First-principles data

reactant complex of the gas-phase ligand exchange ZnCl2 + SiH3N(CH3)2 → Zn(N(CH3)2)Cl + SiH3Cl, total electron spin 0 by ωB97M-V//ωB97X-D3(BJ) (remark: not checked against measurements) => enthalpy at 298 K with respect to the infinitely separated reactants -89.9 kJ mol⁻¹
an intermediate of the gas-phase ligand exchange MoO2Br2 + AlCl3 → MoO2BrCl + AlBrCl2, singlet, with both the old and the new bonds by r2SCAN-D4//ωB97X-D3(BJ) (remark: not checked against measurements) => enthalpy at 298 K with respect to the infinitely separated reactants -40.5 kJ mol⁻¹
prereaction complex for gas-phase formation of Hf(NH₂NH)I₃ and HI from HfI₄ and N₂H₄ by protonolysis, total electron spin 0 by PBE0-D3(BJ)//ωB97X-D3(BJ) (remark: not checked against measurements) => enthalpy at 298 K with respect to the infinitely separated reactants -112.1 kJ mol⁻¹
reactant complex of the gas-phase ligand exchange Pt(MeCp)(CH3)3 + Al(CH3)3 → Pt(CH3)4 + Al(MeCp)(CH3)2, total electron spin 0 by PW6B95-D3(BJ)//ωB97X-D3(BJ) (remark: not checked against measurements) => enthalpy at 298 K with respect to the infinitely separated reactants -25.0 kJ mol⁻¹
reactant complex of the gas-phase ligand exchange Ru(EtCp)(dmpd) + AlH3 → RuH(dmpd) + AlH2(EtCp), singlet; dmpd: 2,4-dimethylpentadienyl by r2SCAN-D4//ωB97X-D3(BJ) (remark: not checked against measurements) => enthalpy at 298 K with respect to the infinitely separated reactants -81.1 kJ mol⁻¹
RhH(CO)₄···OH pre-reaction complex for gas-phase abstraction leading to Rh(CO)₄ + H₂O, 2S+1 = 2 by PBE0-D3(BJ)//ωB97X-D3(BJ) (remark: not checked against measurements) => enthalpy at 298 K with respect to the infinitely separated reactants -40.4 kJ mol⁻¹
intermediate of the gas-phase ligand exchange Al(N(CH3)2)3 + Al(CH3)3 → Al(N(CH3)2)2(CH3) + Al(N(CH3)2)(CH3)2, spin singlet, original and newly formed bonds coexisting by r2SCAN-D4//ωB97X-D3(BJ) (remark: not checked against measurements) => enthalpy at 298 K with respect to the infinitely separated reactants -150.2 kJ mol⁻¹
the product complex of the gas-phase ligand exchange CoCl2 + AlH3 → CoHCl + AlH2Cl, quartet by PW6B95-D3(BJ)//ωB97X-D3(BJ) (remark: not checked against measurements) => enthalpy at 298 K with respect to the infinitely separated reactants -156.5 kJ mol⁻¹
intermediate in the gas-phase formation of Cu(CH₃) and Al(CH₃)₂I from CuI and Al(CH₃)₃ via ligand exchange, spin singlet, original and newly formed bonds coexisting by PW6B95-D3(BJ)//ωB97X-D3(BJ) (remark: not checked against measurements) => enthalpy at 298 K with respect to the infinitely separated reactants -133.2 kJ mol⁻¹
reactant complex of the gas-phase ligand exchange Ir(EtCp)(chd) + AlH3 → IrH(chd) + AlH2(EtCp), singlet; chd: 1,3-cyclohexadiene by PW6B95-D3(BJ)//ωB97X-D3(BJ) (remark: not checked against measurements) => enthalpy at 298 K with respect to the infinitely separated reactants -59.3 kJ mol⁻¹
reactant complex of the gas-phase reaction Al(CH3CH(CH3)O)(CH3)2 + SiH(OSiH3)3 → AlH(CH3CH(CH3)O)(CH3) + Si(CH3)(OSiH3)3, singlet; second reactant: a molecular model of a hydride; surface modeled: silica by PW6B95-D3(BJ)//ωB97X-D3(BJ) (remark: not checked against measurements) => enthalpy at 298 K with respect to the infinitely separated reactants -100.5 kJ mol⁻¹
reactant complex of the gas-phase reaction Al(CH3CH(CH3)O)(CH3)2 + Si(NH2)4 → Al(CH3)2(NH2) + Si(NH2)3(OCH(CH3)2), singlet; second reactant: a molecular model of an amino group; surface modeled: silicon nitride by PW6B95-D3(BJ)//ωB97X-D3(BJ) (remark: not checked against measurements) => enthalpy at 298 K with respect to the infinitely separated reactants -115.0 kJ mol⁻¹